First-principles data

HSE06 on r2SCAN+rVV10 geometries gives wz-GaN:Sr,Zr with 25% Sr and 25% Zr as percentages of all cation sites (zero pressure, single Ga24Sr12Zr12N48 SQS realization, uniform (no nucleation or domain walls) switching through the layered hexagonal structure) a theoretical E_gap (at the transition state) of 2.20 eV.
HSE06 on r2SCAN+rVV10 geometries predicts that wurtzite ZnS with Cd on 4.17% of the cation sites (stress-free, one quasi-random Zn46Cd2S48 cell, uniform polarization reversal through the layered hexagonal structure) (remark: not checked against measurements) has a ferroelectric switching barrier of 329.6 meV per formula unit.